DFT results

According to r²SCAN, a H interstitial defect in Hf2Ga4Sc3NaN10 [R3m] has a binding energy (BE) of one additional H atom of 1.04 eV, a change in cell volume induced by one extra hydrogen atom of -0.6 Å^3 and a M_tot(host cell + one H atom) − M_tot(host cell) of 0.00 μ_B.
According to r²SCAN, a H interstitial defect in Co2FeTi [P4/mmm] has a binding energy (BE) of one additional H atom of 0.03 eV, a change in cell volume induced by one extra hydrogen atom of 2.3 Å^3, a M_tot(host cell + one H atom) − M_tot(host cell) of 0.84 μ_B and a decrease in total magnetic moment on adding one H atom of -0.84 μ_B.
According to r²SCAN, a H interstitial defect in Ni4YCa [F-43m] has a binding energy (BE) of one additional H atom of 0.40 eV and a change in cell volume induced by one extra hydrogen atom of 5.0 Å^3.
According to r2SCAN+rVV10, a H interstitial defect in In8Sc7CaTe16 [C2/m] has a binding energy (BE) of one additional H atom of -1.16 eV, a change in cell volume induced by one extra hydrogen atom of -13.2 Å^3 and a M_tot(host cell + one H atom) − M_tot(host cell) of 0.00 μ_B.